[HSE] diamond-cubic Ge (space group Fd-3m, no. 227), nearest-neighbor P_Ge–N_Ge pair, in its lowest form at each charge: defect relaxation volume for q = 0 = -23.8 Å³, biaxial strain coefficient of the formation energy, (001) plane, tensile strain positive, charge state q = 0 = 140 meV/%, rate of change of the formation energy with uniaxial-stress tensile strain along [110], q = 0, lowest value over orientations = -11 meV/%, dE_f/dε for uniaxial stress ∥ [110] (ε > 0 in tension, q = 0, max. over orientations) = 147 meV/%
[r2SCAN+rVV10] iridium cluster containing 6 atoms, supported on tungsten(110), lowest form found, unreacted with the surface (remark: this method missed its lab check): energy released per atom when isolated adatoms aggregate into the cluster (positive if exothermic) = 0.25 eV, dissociation energy for loss of one atom as an isolated adatom = 0.30 eV, energy per atom above the bulk-metal reference = -0.43 eV, E_b/n relative to isolated gas-phase atoms (positive = bound) = 8.01 eV, energy required to break up into separate 4- and 2-atom clusters on the surface = 0.70 eV, energy required to break up into separate 3- and 3-atom clusters on the surface = 0.76 eV